compound; space group; method; remark; result
Ta₂BiY₂LaO₁₂; #13; r2SCAN; -; r²SCAN adhesion energy per unit area on silver (111) 1.43 J/m²
WZrSi; #62; r2SCAN; -; total magnetic moment per atom 0.00 Bohr magnetons per atom
F-43m BeTe(110) on Ibam SiS2(010), fit 3; -; r2SCAN+rVV10 with HSE06 band edges; -; "valence band discontinuity ΔE_v (positive if higher in BeTe) 1.45 eV; conduction band discontinuity ΔE_c (positive if higher in BeTe) -0.0413 eV"
hexagonal YSi₂(101̄1) on top of orthorhombic AlGaN₂(010) [wurtzite (10-10)]; -; r2SCAN+rVV10 with HSE06 band edges; this method failed a lab check: a barrier's change between two metals on one substrate; "E_c − E_F at the interface 2.02 eV; E_F − E_v at the interface 2.37 eV"